Calculated properties

Task: estimate the r2SCAN meta-GGA result for Ga₃PtBa₂ (space group Pmm2).
Answer: nearest neighbours (Ga–Ga) 2.53 Å, nearest neighbours (Pt–Ga) 2.53 Å, nearest neighbours (Ba–Ga) 3.50 Å and nearest neighbours (Ba–Pt) 3.50 Å

Q: What does r2SCAN meta-GGA give for MgScO(BO3) (space group Pmc21)?
A: The nearest neighbours (B–O) is 1.36 Å, the nearest neighbours (Sc–O) is 1.95 Å and the nearest neighbours (Mg–O) is 2.00 Å.

Q: What does r2SCAN meta-GGA give for Sn₂In₂LaBa (space group P-3m1)?
A: The nearest neighbours (In–Sn) is 2.90 Å, the nearest neighbours (La–Sn) is 3.32 Å and the nearest neighbours (Ba–In) is 3.54 Å.

Task: estimate the r2SCAN+rVV10 result for PuRb₂Br₄ (space group C2/m).
Answer: nearest neighbours (Pu–Br) 2.97 Å and nearest neighbours (Rb–Br) 3.41 Å

Task: estimate the r2SCAN+U result for VRbCs₂F₆ (space group R-3m).
Answer: nearest neighbours (V–F) 1.95 Å, nearest neighbours (Rb–F) 2.67 Å and nearest neighbours (Cs–F) 3.27 Å

Task: estimate the r2SCAN+rVV10 result for HfSr₂Cl₈ (space group C2/m).
Answer: nearest neighbours (Hf–Cl) 2.41 Å and nearest neighbours (Sr–Cl) 2.88 Å

Task: estimate the r2SCAN meta-GGA result for AuCuLa₆ (space group I4/mmm).
Answer: nearest neighbours (La–Au) 3.22 Å, nearest neighbours (La–Cu) 3.22 Å and nearest neighbours (La–La) 3.55 Å

Q: What does r2SCAN meta-GGA give for HoPt4In (space group F-43m)?
A: The nearest neighbours (Pt–Pt) is 2.67 Å, the nearest neighbours (Ho–Pt) is 3.14 Å and the nearest neighbours (Pt–In) is 3.14 Å.

Task: estimate the r2SCAN meta-GGA result for Rh₂Se₃ (space group P-31c).
Answer: nearest neighbours (Rh–Se) 2.47 Å

Q: What does r2SCAN meta-GGA give for terbium hexaboride (TbB₆) (space group Pm-3m)?
A: The nearest neighbours (B–B) is 1.63 Å and the nearest neighbours (Tb–B) is 3.00 Å.

Task: estimate the r2SCAN+rVV10 result for C8H24AuIP2 (space group Cmcm).
Answer: nearest neighbours (C–H) 1.09 Å, nearest neighbours (C–P) 1.80 Å, nearest neighbours (Au–C) 2.10 Å and nearest neighbours (H–I) 2.91 Å

Q: What does r2SCAN meta-GGA give for SnPdCu₂S₄ (space group I-42m)?
A: The nearest neighbours (Cu–S) is 2.28 Å, the nearest neighbours (Pd–S) is 2.38 Å and the nearest neighbours (Sn–S) is 2.46 Å.

Q: What does r2SCAN+rVV10 give for C₃H₆AgClN₄ (space group Pnma)?
A: The nearest neighbours (C–H) is 1.08 Å, the nearest neighbours (N–N) is 1.29 Å, the nearest neighbours (C–N) is 1.34 Å, the nearest neighbours (Ag–C) is 2.08 Å and the nearest neighbours (Ag–Cl) is 2.38 Å.

Task: estimate the r2SCAN meta-GGA result for Ga₃TlCs₂F₁₂ (space group R-3m).
Answer: nearest neighbours (Ga–F) 1.82 Å, nearest neighbours (Tl–F) 2.75 Å and nearest neighbours (Cs–F) 2.97 Å

Q: What does r2SCAN meta-GGA give for Au₆AgBa₂Si (space group R-3m)?
A: The nearest neighbours (Au–Si) is 2.43 Å, the nearest neighbours (Ag–Au) is 2.71 Å and the nearest neighbours (Ba–Au) is 3.55 Å.

Q: What does r2SCAN+rVV10 give for Rh₂KSe₄ (space group P2/m)?
A: The nearest neighbours (Rh–Se) is 2.47 Å and the nearest neighbours (K–Se) is 3.26 Å.

Task: estimate the r2SCAN meta-GGA result for Cu₃(PO₄)₂·H₂O (space group C2/c).
Answer: nearest neighbours (H–O) 1.00 Å, nearest neighbours (P–O) 1.50 Å and nearest neighbours (Cu–O) 1.90 Å

Task: estimate the r2SCAN meta-GGA result for Ga₂Rh₄VSc (space group P4/mmm).
Answer: nearest neighbours (Rh–Ga) 2.62 Å, nearest neighbours (V–Rh) 2.62 Å and nearest neighbours (Sc–Rh) 2.67 Å

Q: What does r2SCAN+rVV10 give for SnLaSe (space group P4/nmm)?
A: The nearest neighbours (Sn–Sn) is 2.97 Å and the nearest neighbours (La–Se) is 3.05 Å.

Task: estimate the r2SCAN meta-GGA result for Fe₅Ti (space group Cmmm).
Answer: nearest neighbours (Fe–Fe) 2.45 Å and nearest neighbours (Ti–Fe) 2.53 Å

Q: What does r2SCAN+rVV10 give for C17H18N2O (space group P21)?
A: The nearest neighbours (H–N) is 1.03 Å, the nearest neighbours (C–H) is 1.08 Å, the nearest neighbours (C–O) is 1.23 Å, the nearest neighbours (C–C) is 1.39 Å and the nearest neighbours (N–N) is 1.39 Å.

Task: estimate the r2SCAN+rVV10 result for AmFrPo₂ (space group R-3m).
Answer: nearest neighbours (Am–Po) 3.25 Å and nearest neighbours (Fr–Po) 3.94 Å

Task: estimate the r2SCAN+rVV10 result for C₂H₁₂N₆O₈S₂Zn (space group I-42d).
Answer: nearest neighbours (N–H) 1.01 Å, nearest neighbours (C–N) 1.33 Å, nearest neighbours (O–S) 1.46 Å and nearest neighbours (Zn–O) 1.94 Å

Q: What does r2SCAN meta-GGA give for Pt₃Zn₂O₈ (space group C2/m)?
A: The nearest neighbours (Zn–O) is 1.94 Å and the nearest neighbours (Pt–O) is 1.99 Å.

Task: estimate the r2SCAN+rVV10 result for SnCu₂Te₂ (space group C2/c).
Answer: nearest neighbours (Cu–Cu) 2.49 Å, nearest neighbours (Cu–Te) 2.56 Å and nearest neighbours (Cu–Sn) 2.86 Å

Q: What does r2SCAN meta-GGA give for TiNiIn (space group P-62m)?
A: The nearest neighbours (Ni–In) is 2.56 Å and the nearest neighbours (Ti–Ni) is 2.73 Å.

Q: What does r2SCAN meta-GGA give for Sc₄N₂Te₃ (space group Pnma)?
A: The nearest neighbours (Sc–N) is 2.02 Å and the nearest neighbours (Sc–Te) is 2.84 Å.

Task: estimate the r2SCAN+rVV10 result for Rb₂Se₅ (space group P2₁2₁2₁).
Answer: nearest neighbours (Se–Se) 2.34 Å and nearest neighbours (Rb–Se) 3.39 Å

Task: estimate the r2SCAN+rVV10 result for LaSr₂KSe₄ (space group P2/m).
Answer: nearest neighbours (La–Se) 3.01 Å, nearest neighbours (Sr–Se) 3.06 Å and nearest neighbours (K–Se) 3.15 Å

Task: estimate the r2SCAN meta-GGA result for ZnAu₂PdBa₈ (space group P2/m).
Answer: nearest neighbours (Ba–Pd) 3.17 Å, nearest neighbours (Ba–Au) 3.29 Å and nearest neighbours (Ba–Zn) 3.38 Å

Task: estimate the r2SCAN meta-GGA result for RhKF₆ (space group R-3).
Answer: nearest neighbours (Rh–F) 1.87 Å and nearest neighbours (K–F) 2.83 Å

Q: What does r2SCAN meta-GGA give for AuSrO₂ (space group Pmma)?
A: The nearest neighbours (Au–O) is 2.05 Å and the nearest neighbours (Sr–O) is 2.50 Å.